Formula	Space group	Case	Theory	Remark	Substitutional energy [eV]
Hf2ZrAl	No. 123	Pb substituting for Al, 1 in every 8 substituted	DFT (PBEsol)	-	0.7
In3AsSb2	P-4m2	Si substituting for In (site 3 of 4), 1 in 12	SCAN+rVV10	doubtful: it includes the strain energy of another functional's geometry	1.3
InSb (indium antimonide)	-	Rh substituting for In, 1 in every 16 substituted	DFT (PBEsol)	doubtful	1.1
Ca3Al2P4	No. 15	Ga substituting for Al, 1 in every 8 substituted	hybrid DFT (HSE06)	-	0.6